Calculated properties

monoclinic gallium(III) oxide, Li at the Ga position (LiGa), charge -2, at a 6-fold site of Ga, Cs symmetry, atom: the defect's Li, with 6 O as neighbours by DFT-r2SCAN → largest wavenumber from the one-atom partial Hessian (rest of the lattice frozen) 432 cm⁻¹, ν̃_E (intermediate-stiffness axis, all other atoms fixed) 401 cm⁻¹, single-atom vibrational frequency in the softest direction with all other atoms frozen 334 cm⁻¹